Task: estimate the r2SCAN result for La1 Sn1 in Cmcm, No. 63 (treated as non-magnetic).
Answer: enthalpy of formation -0.92 eV/atom

Task: estimate the r2SCAN result for Ca1 Ge2 Mg1 O6 in C2/c, No. 15.
Answer: enthalpy of formation -2.46 eV/atom

Task: estimate the rev-vdW-DF2 result for Bi3 In1 Te6 in R3m, No. 160.
Answer: enthalpy of formation -0.23 eV/atom

Q: What does r2SCAN give for P12 Ru19 Zr5 in P-62m, No. 189?
A: The enthalpy of formation is -0.89 eV/atom.

Task: estimate the r2SCAN result for Sc2Hf3N4 in R-3m.
Answer: enthalpy of formation -1.83 eV/atom

Task: estimate the r2SCAN result for Ta4AlC3 MAX phase.
Answer: enthalpy of formation -0.65 eV/atom

Task: estimate the r2SCAN+rVV10 result for K4Pt2C4H in Cm, No. 8.
Answer: enthalpy of formation -0.07 eV/atom

Task: estimate the r2SCAN+U result for Gd3CuO6 in P-1.
Answer: enthalpy of formation -3.02 eV/atom

Q: What does r2SCAN+rVV10 give for Bi2 La4 O1 in Cmcm, No. 63 (treated as non-magnetic)?
A: The enthalpy of formation is -1.63 eV/atom.

Task: estimate the r2SCAN result for As4 Sc8 Se3 in C2/m, No. 12.
Answer: enthalpy of formation -1.58 eV/atom

Task: estimate the r2SCAN result for Ag2 C2 O6 Zn1 in R-3, No. 148.
Answer: enthalpy of formation -1.14 eV/atom

Task: estimate the r2SCAN result for Ag2 Nd1 Zn3 in P6/mmm, No. 191.
Answer: enthalpy of formation -0.29 eV/atom

Q: What does r2SCAN give for N8 Ti15 V1 in Imm2, No. 44?
A: The enthalpy of formation is -1.43 eV/atom.

Task: estimate the r2SCAN result for Co3 Fe1 Zr2 in R-3m, No. 166.
Answer: enthalpy of formation -0.22 eV/atom

Q: What does r2SCAN give for Cu2 Ga1 Pt1 in P4/mmm, No. 123?
A: The enthalpy of formation is -0.34 eV/atom.

When CdGeAs2 (I-42d) is measured, the formation enthalpy is -64.8 kJ/mol.
Task: estimate the r2SCAN+rVV10 result for chalcopyrite CdGeAs2 in I-42d.
Answer: enthalpy of formation -0.13 eV/atom

Q: What does r2SCAN+U give for Ga1 Mn2 O4 in Imma, No. 74?
A: The enthalpy of formation is -2.09 eV/atom.

Q: What does r2SCAN give for TaPd5Au2 in I4/mmm?
A: The enthalpy of formation is -0.34 eV/atom.

Q: What does r2SCAN give for N6 Sc1 Zr5 in C2/m, No. 12?
A: The enthalpy of formation is -2.00 eV/atom.

Q: What does r2SCAN give for Ni5Al3 in Cmmm?
A: The enthalpy of formation is -0.56 eV/atom.

Task: estimate the r2SCAN+rVV10 result for rhenium ditelluride in P-1, No. 2.
Answer: enthalpy of formation -0.10 eV/atom

Q: What does r2SCAN give for Mn1 Rh4 in I4/m, No. 87?
A: The enthalpy of formation is -0.17 eV/atom.

Task: estimate the r2SCAN+rVV10 result for Bi3 In2 K1 in P-42_1m, No. 113.
Answer: enthalpy of formation -0.21 eV/atom

Q: What does r2SCAN give for Cu3 Gd3 Sb4 in I-43d, No. 220?
A: The enthalpy of formation is -0.82 eV/atom.